## α-gallium(III) nitride, gallium-site osmium, charge +3, spin 1, about C3v symmetry, nucleus: Ga with 4 N at 1.91 to 2.09 Å, 3.24 Å from the atom with the most spin, mean of 3 alike
DD-PBE0 on HSE06 geometries results
remark: the isotropic part lacks core polarization
⁶⁹Ga isotropic hyperfine coupling: 21.8 MHz
⁶⁹Ga anisotropic hyperfine parameter b (A∥ = a + 2b): 4.13 MHz